DFT results

Formula; Case; Functional; Remark; Result
amorphous Ga-Zn oxide (Ga:Zn = 1:5); "O atom (bonded to 4 Zn; 3.42 Å from the defect) at an O vacancy holding one H (charge -1; as H on metal; the missing O was bonded to 4 Zn; nearest metals Zn at 1.6 Å, Zn at 1.8 Å, Zn at 2.1 Å, Zn at 2.3 Å and Zn at 3.1 Å)"; LAK on r2SCAN geometries; "such values missed their lab check; a learned potential made the glass; it may ionize in a larger cell; metals trap two of the electrons, and in HSE06 such forms are almost never as stable as charge +1"; quadrupole coupling C_Q of ¹⁷O 2.33 MHz
amorphous Ga-Zn oxide (Ga:Zn = 1:1); "O atom (bonded to 1 Ga and 2 Zn; 3.12 Å from the defect) at an O vacancy (charge 0; the missing O was bonded to 3 Ga; nearest metals Ga at 1.5 Å, Ga at 1.9 Å, Ga at 2.1 Å, Zn at 3.2 Å and Zn at 3.6 Å)"; HSE06 on r2SCAN geometries; "such values missed their lab check; a learned potential made the glass; includes a lasting rearrangement of the glass"; quadrupole coupling C_Q of ¹⁷O 4.70 MHz
non-crystalline In-Zn oxide of metal composition In:Zn = 1:5; "O atom (neighbours Zn at 1.97 Å (which has 4 O), Zn at 2.01 Å (4 O), Zn at 2.02 Å (3 O), Zn at 2.06 Å (5 O); 2.65 Å from the defect) at an O vacancy holding one H (charge -1; as H on metal; the missing O was bonded to 1 In and 3 Zn; nearest metals Zn at 1.8 Å, Zn at 2.0 Å, Zn at 2.2 Å, In at 2.7 Å and Zn at 3.0 Å)"; r2SCAN meta-GGA; "such values missed their lab check; a learned potential made the glass; it may ionize in a larger cell; metals trap two of the electrons, and in HSE06 such forms are almost never as stable as charge +1; includes a lasting rearrangement of the glass"; "quadrupole coupling C_Q of ¹⁷O -2.11 MHz; field-gradient asymmetry η 0.84"
non-crystalline Ga-Zn oxide of metal composition Ga:Zn = 1:2; "O atom (bonded to 1 Ga and 3 Zn; 3.02 Å from the defect) at interstitial H (charge +1; as a hydroxyl; nearest metals Zn at 2.4 Å, Ga at 2.4 Å, Zn at 2.5 Å, Zn at 2.7 Å and Ga at 2.9 Å)"; r2SCAN meta-GGA; "such values missed their lab check; a learned potential made the glass; the sign means little, as η is near 1"; "quadrupole coupling C_Q of ¹⁷O 2.52 MHz; field-gradient asymmetry η 0.97"
amorphous In-Ga-Zn-O (In:Ga:Zn = 1:2:1); "O atom (bonded to 2 In and 2 Ga; 2.37 Å from the defect) at an O vacancy with two H 2.2 and 4.7 Å away (charge +2; as one H on metal and a hydroxyl; the missing O was bonded to 2 In, 1 Ga and 1 Zn; the metals nearest to the vacant site are Zn at 2.0 Å, Ga at 2.1 Å, In at 2.5 Å, In at 2.9 Å and Ga at 3.2 Å)"; HSE06 on r2SCAN geometries; "such values missed their lab check; a learned potential made the glass"; quadrupole coupling C_Q of ¹⁷O -3.60 MHz
non-crystalline In-Zn oxide of metal composition In:Zn = 1:3; "O atom (bonded to 2 In and 2 Zn; 3.01 Å from the defect) at an O vacancy (charge 0; the missing O was bonded to 1 In and 3 Zn; nearest metals Zn at 1.6 Å, Zn at 1.8 Å, Zn at 1.8 Å, In at 2.6 Å and Zn at 3.1 Å)"; r2SCAN meta-GGA; "such values missed their lab check; a learned potential made the glass; the sign means little, as η is near 1"; "quadrupole coupling C_Q of ¹⁷O 1.26 MHz; field-gradient asymmetry η 0.99"
amorphous In-Zn oxide (In:Zn = 2:1); "O atom (bonded to 2 In and 2 Zn; 3.91 Å from the defect) at an O vacancy (charge 0; the missing O was bonded to 3 In; nearest metals In at 1.9 Å, In at 2.0 Å, In at 2.5 Å, Zn at 3.0 Å and Zn at 3.1 Å)"; r2SCAN meta-GGA; "such values missed their lab check; a learned potential made the glass; the sign means little, as η is near 1"; "quadrupole coupling C_Q of ¹⁷O 1.87 MHz; field-gradient asymmetry η 0.94"
non-crystalline Ga-Zn oxide of metal composition Ga:Zn = 5:1; "O atom (bonded to 3 Ga; 2.52 Å from the defect) at interstitial H (charge -1; as a hydroxyl; nearest metals Zn at 2.3 Å, Ga at 2.3 Å, Ga at 2.4 Å, Ga at 2.7 Å and Ga at 3.0 Å)"; r2SCAN meta-GGA; "such values missed their lab check; a learned potential made the glass; metals trap two of the electrons; includes a lasting rearrangement of the glass"; "quadrupole coupling C_Q of ¹⁷O 5.62 MHz; field-gradient asymmetry η 0.59"
amorphous In-Ga-Zn-O (In:Ga:Zn = 2:1:2); O atom (bonded to 2 In and 1 Ga at 1.82 to 2.18 Å), defect-free, quenched sample 6; LAK on r2SCAN geometries; "such values missed their lab check; a learned potential made the glass"; quadrupole coupling C_Q of ¹⁷O 4.29 MHz
non-crystalline In-Ga oxide of metal composition In:Ga = 2:1; "O atom (bonded to 1 In and 2 Ga; to 3 In and 1 Ga without the defect; 2.45 Å from the defect) at an O vacancy with one H 2.6 Å away (charge -1; as H on metal; the missing O was bonded to 3 In and 1 Ga; the metals nearest to the vacant site are In at 1.7 Å, Ga at 2.2 Å, In at 2.2 Å, Ga at 2.5 Å and Ga at 3.5 Å)"; HSE06 on r2SCAN geometries; "such values missed their lab check; a learned potential made the glass; metals trap two of the electrons, and in HSE06 such forms are almost never as stable as charge +1"; quadrupole coupling C_Q of ¹⁷O -5.96 MHz
amorphous In-Ga-Zn-O (In:Ga:Zn = 1:3:6); "O atom (bonded to 1 Ga and 2 Zn; 2.71 Å from the defect) at an O vacancy with one H 3.6 Å away (charge -1; as H on metal; the missing O was bonded to 4 Zn; the metals nearest to the vacant site are Zn at 1.6 Å, In at 1.6 Å, Zn at 1.9 Å, Zn at 3.3 Å and Zn at 3.5 Å)"; HSE06 on r2SCAN geometries; "such values missed their lab check; a learned potential made the glass; metals trap two of the electrons, and in HSE06 such forms are almost never as stable as charge +1"; quadrupole coupling C_Q of ¹⁷O 4.54 MHz
amorphous In-Ga-Zn oxide (In:Ga:Zn = 5:1:3); "O atom (bonded to 1 In, 1 Ga and 1 Zn; 3.04 Å from the defect) at an O vacancy (charge 0; the missing O was bonded to 4 In; nearest metals In at 1.8 Å, In at 1.9 Å, In at 1.9 Å, In at 3.6 Å and In at 3.7 Å)"; LAK on r2SCAN geometries; "such values missed their lab check; a learned potential made the glass"; quadrupole coupling C_Q of ¹⁷O -4.55 MHz